DFT results

crystal; symmetry; theory; result
ZrCrP; P4/nmm; r²SCAN; formation energy per atom -1.00 eV/atom
CePt₂Sn₂; #129; r²SCAN; "mass density 11.33 g/cm³; ΔE vs. competing phases 23 meV per atom; cohesive energy per atom 5.28 eV/atom; density of states at the Fermi energy 0.57 per eV per atom"
As2O2Cl6; C2/m; r2SCAN+D4; volume 26.2 Å^3/atom
FeMn₂Te₃; #59; r2SCAN+rVV10; "mass density 5.47 g/cm³; ΔE vs. competing phases 54 meV per atom; cohesive energy per atom 3.59 eV/atom"
Cl₃Li₅O; #193; r²SCAN; "mass density 2.05 g/cm³; ΔE vs. competing phases 156 meV per atom; cohesive energy per atom 3.51 eV/atom"
BCdGaO₄; #82; r²SCAN; mass density 5.19 g/cm³
Cs₂F₆InTl; #12; r²SCAN; volume 21.1 Å^3/atom
Cr2MoO6; P42/mnm; r2SCAN+U+rVV10; "site magnetic moment (max.) 2.35 μ_B; μ_0M 0.00 T; energy of the lowest non-ferromagnetic order relative to the ferromagnetic state -9 meV per magnetic atom"
diarsenic tetraiodide (As₂I₄); #2; HSE06; theoretical energy band gap 2.14 eV
RhO(OH); Pmn21; r2SCAN+rVV10; theoretical energy band gap 1.39 eV
PrNiTeO6; C2; r²SCAN; formation energy per atom -1.88 eV/atom
KBaUTe3; C2/m; GGA-PBE; "site magnetic moment (max.) 2.73 μ_B; μ_0M 0.15 T; absolute value of the spin polarization at E_F 100 %; energy of the lowest non-ferromagnetic order relative to the ferromagnetic state 1 meV per magnetic atom"